DFT results

HSE06-D3(BJ)//r2SCAN+rVV10 predicts that the reaction PH2C(CH3)3(g) → PHC(CH3)3* + H* (dissociative adsorption) at the two atoms of one dimer (bare Si and bare Si) on H-terminated Si(001)-(2×1) except at the reaction site (2.36 nm² cell) (remark: not checked against measurements) has an adsorption energy before reaction (negative if bound) of -1.83 eV and a reaction energy (from the separated reactants to the product) of -2.73 eV.
rev-vdW-DF2//r2SCAN+rVV10 predicts that the etch step (*O)2SiF2 + FNO(g) → (*O)SiF3 + *ONO (FNO breaking the Si-O back bond) on a-SiO2 (4.1 F/nm²) (at the Si that starts bonded to F at 1.56, F at 1.58, O at 1.60 and O at 1.61 Å, whose 1.61 Å bond breaks, 1.45 nm² cell) (remark: not checked against measurements; one patch of a glass that a learned potential made; one site of one small amorphous model; the surface is metastable, as it has a lower form) has an adsorption energy before reaction (negative if bound) of -0.29 eV, a reaction energy (from the separated reactants to the product) of -0.06 eV and a reaction energy (from the separated reactants to the product, at the best site found) of -0.14 eV.